Calculated properties

compound, symmetry, case, method, remark, configurational energy relative to the ordered P-6m2 structure containing 0% unlike pairs [meV per atom]
TiSSe, P63mc, -, PET-OMAD-S (machine-learned potential), doubtful: it includes the strain energy of another functional's geometry, -8.862
WSeTe, P-3m1, "P-3m1 ordered phase, 0% dissimilar pairs", r²SCANh, doubtful: it includes the strain energy of another functional's geometry, 0.062
2H-WSSe, -, -, PBE+D3(BJ), -, -6.392